Calculated properties

Calculations on a surface N atom (bonded to 2 Si, and to Si of the adsorbate; 0.2 Å below the adsorbate-free surface's top heavy atom) beside reacted SiF4 (split into F3Si (on N and Si) and F (on Si)) on β-Si₃N₄ (0001) surface without adsorbates (θ = 0.67 nm⁻²) with r2SCAN ΔSCF on r2SCAN+rVV10 geometries (remark: its lab check passed, but had no case like this; the surface is metastable, as it has a lower form; other products may be lower) yield a N 1s core-level binding energy (CLBE, from the surface's pre-adsorption vacuum level, aligned to one measured peak) of 404.18 eV, a N 1s chemical shift referenced to the substrate's own N 1s line of 1.55 eV, a N 1s core-level shift excluding final-state screening, relative to the same line of the substrate of 1.16 eV and a final-state term of ΔEB(N 1s) relative to the substrate peak of 0.39 eV.
Calculations on an N atom (in a molecule with no bond to the surface; bonded to 2 C) of intact adsorbed 1,2,4-triazole on hydroxylated α-Al2O3(0001), with 15.3 bridging OH per nm² (coverage 0.73 per nm²) with PBEsol ΔSCF on r2SCAN+rVV10 geometries yield a N 1s core-level binding energy (CLBE, from the surface's pre-adsorption vacuum level, aligned to one measured peak) of 403.71 eV.
With PBEsol ΔSCF on r2SCAN+rVV10 geometries, we obtain for an N atom (bonded to H and 2 C, and to Hf of the surface) of intact adsorbed HNMe2 on bare (-111) surface of monoclinic HfO₂ (θ = 0.76 nm⁻²) (remark: its lab check passed, but had no case like this) a N 1s core-level binding energy (CLBE, from the surface's pre-adsorption vacuum level, aligned to one measured peak) of 405.32 eV.
Calculations on a surface N atom (bonded to 3 Ga, and to C of the adsorbate; 0.1 Å above the adsorbate-free surface's top heavy atom) beside reacted hexafluoroacetylacetone (enol) (split into C5HF6O2 (on Ga and N) and H (on N)) on clean GaN(10-10) (θ = 1.01 nm⁻²) with PBEsol ΔSCF on r2SCAN+rVV10 geometries (remark: its lab check passed, but had no case like this; other products may be lower) yield a N 1s core-level binding energy (CLBE, from the surface's pre-adsorption vacuum level, aligned to one measured peak) of 402.99 eV and a N 1s chemical shift referenced to the substrate's own N 1s line of 0.91 eV.